First-principles data

compound  system  theory  remark  end-of-run kinetic energy of the non-escaping atoms at t = 551 fs [eV]  final potential energy gain after 551 fs [eV]  dissipated energy E_diss from damping that mimics the surrounding solid (end of run, 551 fs) [eV]
Br-terminated Si(100)-(2×1) (one Br per dimer atom)  one impact of a neutral 75 eV Ar atom, perpendicular impact 0.1 Å from the topmost atom (Br), trajectory 0.10 Å from Br at +2.1 Å relative to the top and 0.70 Å from Si at the top, substrate T = 0 K  r²SCAN molecular dynamics  the slab is thin for this impact; one trajectory, not a mean  12.29  28.03  23.38